First-principles data

| Crystal | Symmetry | Case | Theory | Remark | Surface energy [J/m²] | experimental value |
|---|---|---|---|---|---|---|
| NiAuSn$_{6}$ | C2/m | (110) slab, film thickness 9.9 Å | MACE-MPA-0 (machine-learned potential) | - | 0.47 | - |
| GaAlNAs | Pmn21 | (100) surface, 3.5 Å film | PBEsol | - | 0.67 | - |
| Nb$_{4}$CrN$_{5}$ | I4/m | (100) slab, film thickness 10.3 Å | PBEsol | - | 1.61 | - |
| YSc$_{4}$ | I4/m | (110) slab, film thickness 5.2 Å | HSE06 | doubtful: it includes the strain energy of another functional's geometry | 1.26 | - |
| Y$_{5}$NiAu$_{4}$ | P4/mmm | (110) slab, film thickness 5.0 Å | LDA | doubtful: it includes the strain energy of another functional's geometry | 1.37 | - |
| VCo$_{8}$ | I4/mmm | (110) slab, film thickness 10.4 Å | PBEsol | doubtful | 3.00 | - |
| potassium tetrafluoromanganate(III) (KMnF$_{4}$) | P2$_{1}$/c | (010) slab, film thickness 3.8 Å | r2SCAN | - | 0.36 | - |
| Sr$_{2}$PbGe$_{2}$ | Cmmm | (100) slab, film thickness 4.0 Å | PBEsol | - | 0.82 | - |
| FeCo2 | C2/m | (001) surface, 7.9 Å film | HSE06 | doubtful: it includes the strain energy of another functional's geometry | 2.67 | - |
| Pt$_{3}$Si | Pnma | (100) slab, film thickness 5.5 Å | HSEsol | doubtful: it includes the strain energy of another functional's geometry | 2.05 | - |
| TiRhP | P$\bar{6}$2m | (10$\bar{1}$0) slab, film thickness 5.4 Å | MS-PBEl | doubtful: it includes the strain energy of another functional's geometry | 2.32 | - |
| ZrTi$_{2}$GeO$_{8}$ | Cmm2 | (100) slab, film thickness 9.7 Å | MACE-MPA-0+D3(BJ) (machine-learned potential) | - | 1.01 | - |
| BaMnFeAs$_{2}$ | I$\bar{4}$m2 | (100) slab, film thickness 7.9 Å | r2SCAN | - | 0.83 | - |
| Mg6Pt2Ag | P-3m1 | (10-10) surface, 8.0 Å film | WC | doubtful: it includes the strain energy of another functional's geometry | 1.26 | - |
| CaBiO$_{2}$I | I4mm | (100) slab, film thickness 6.0 Å | PBEsol | - | 0.84 | - |
| Nb$_{5}$IrRh$_{4}$ | P4/mmm | (101) slab, film thickness 5.6 Å | LDA | doubtful: it includes the strain energy of another functional's geometry | 3.05 | - |
| cotunnite-type MnF2 | Pnma | (010) surface, 10.5 Å film | MACE-MPA-0 (machine-learned potential) | not the ground state; doubtful: the cells may differ in a second way, such as a distortion that only some of them made, so their differences needn't come from the stated change | 0.09 | - |
| La$_{2}$Ni$_{2}$Sn | P4/mbm | (100) slab, film thickness 11.2 Å | r2SCAN+rVV10 | - | 1.29 | - |
| Rb$_{2}$KAt$_{3}$ | P$\bar{3}$m1 | (11$\bar{2}$0) slab, film thickness 5.2 Å | PBEsol | - | 0.15 | - |
| KFeMo2O8 | P-3m1 | (10-10) surface, 4.9 Å film | vdW-DF2 | doubtful: it includes the strain energy of another functional's geometry | 1.63 | - |
| Sc3Ru2Ni | P4/mmm | (110) surface, 6.7 Å film | SevenNet-0 (machine-learned potential) | - | 1.53 | - |
| Mo$_{2}$Ni | I4/mcm | (101) slab, film thickness 3.7 Å | EAM (force field) | - | 2.25 | - |
| CoPtNi$_{2}$ | I$\bar{4}$m2 | (100) slab, film thickness 5.4 Å | EAM (force field) | - | 2.34 | - |
| Sr$_{2}$CuP$_{2}$O$_{8}$ | C2/m | (001) slab, film thickness 12.6 Å | r2SCAN+D3(BJ)-ATM | not the ground state; doubtful: it includes the strain energy of another functional's geometry | 0.52 | - |
| hcp silver | P6$_{3}$/mmc | (10$\bar{1}$1) slab, film thickness 10.9 Å | PBEsol | - | 1.06 | Ag (phase not stated): mean surface energy = 1.12 J/m² (at melting point) |
| ScCuSe$_{2}$ | P3m1 | (11$\bar{2}$0) slab, film thickness 7.8 Å | r2SCAN | - | 0.56 | - |
| Ti$_{2}$Nb | I4/mmm | (001) slab, film thickness 13.1 Å | r2SCAN | - | 1.69 | - |
| In4GaAs2Sb3 | I-4m2 | (100) surface, 4.4 Å film | r2SCAN | - | 0.40 | - |
| Nb$_{8}$In | I4/mmm | (100) slab, film thickness 4.9 Å | PBEsol | - | 2.80 | - |
| CsNa$_{2}$H$_{3}$ | Immm | (100) slab, film thickness 8.2 Å | TPSS | doubtful: it includes the strain energy of another functional's geometry | 0.25 | - |
| UCuSb$_{2}$ | P4/nmm | (101) slab, film thickness 11.7 Å | N12 | doubtful: it includes the strain energy of another functional's geometry | 0.98 | - |
| post-perovskite magnesium metagermanate | Cmcm | (110) slab, film thickness 5.4 Å | PBEsol | - | 1.25 | - |